First-principles data

compound & space group & case & theory & remark & result & experiment \\
\hline
antiperovskite Na$_{3}$TeH & - & - & r²SCAN-L & - & volume 20.5 Å³ per atom & - \\
SnGeSi$_{4}$ & P3m1, trigonal & - & GFN1-xTB (tight binding) & - & volume 23.9 Å³ per atom & - \\
Li$_{2}$W$_{3}$ & I4/mmm, tetragonal & - & r²SCAN+D3(BJ) & - & density of states within about 0.4 eV of the Fermi level 0.747 states/eV per atom & - \\
AlAgTeSe & Pm, monoclinic & - & HSE06 hybrid DFT & doubtful: it includes the strain energy of another functional's geometry & energy of mixing from AgAlTe2 and AgAlSe2 in the Pmn21 structure 16.32 meV/atom & - \\
AgPtHf$_{4}$ & P4/mmm, tetragonal & - & MACE-MPA-0 (machine-learned potential) & - & lowest optical phonon at the zone centre (negative if imaginary) 60.79 cm⁻¹ & - \\
CsRb3Tl2Ag2Te4 & Pm & - & HSE06 hybrid DFT & without LO-TO splitting & highest zone-center phonon 135 cm⁻¹ & - \\
Al$_{2}$NiPd$_{3}$La$_{2}$ & P3m1, trigonal & - & WC & - & density of states within about 0.2 eV of the Fermi level 0.610 states/eV per atom & - \\
Si$_{3}$GeTe$_{4}$I$_{4}$ & P1, triclinic & under biaxial strain of -0.75% in the (010) plane & r²SCAN+D3(BJ) & - & longest distance from I to its first shell of neighbours 2.527 Å; strain normal to the (010) plane 0.281 % & - \\
In$_{3}$NAs$_{2}$ & P3m1, trigonal & - & HSE06 hybrid DFT & - & volume 23.8 Å³ per atom & - \\
AlWV & Cmcm, orthorhombic & - & optB88-vdW & - & calculated band gap 0.00 eV & - \\
Ta2Nb2CN & P3m1 & +2% biaxial strain in the (0001) plane & DFT-LDA & - & density of states within about 0.2 eV of the Fermi level 0.397 states/eV per atom; energy relative to the unstrained cell 16.49 meV/atom; mean in-plane stress, positive in tension 9.651 GPa & - \\
TiZrHfBa$_{3}$O$_{9}$ & P3m1, trigonal & - & DFT (PBEsol) & - & formation energy -3.34 eV per atom & - \\
PtSr$_{2}$Se & P4/mmm, tetragonal & - & HSE06 hybrid DFT & doubtful: it includes the strain energy of another functional's geometry & formation energy -1.44 eV per atom & - \\
bismuth orthoarsenate (BiAsO$_{4}$) & I4$_{1}$/a, tetragonal & - & r²SCAN+rVV10 & - & formation energy -1.50 eV per atom & BiAsO4 (phase not stated): formation enthalpy = -795.21 kJ/mol (298.15 K) \\
W$_{2}$MoN$_{3}$ & R32, rhombohedral & - & PET-MAD-S 1.6 (machine-learned potential) & - & volume 10.1 Å³ per atom & - \\
Pb4SSe2Te & Cmmm & - & DFT (PBEsol) & - & shear modulus (Hill average) 29.52 GPa; Young's modulus (Hill average) 74.60 GPa; Poisson's ratio (Hill average) 0.263; longitudinal speed of sound in a polycrystal 3.339 km/s; transverse speed of sound in a polycrystal 1.893 km/s; elastic Debye temperature 204.2 K & - \\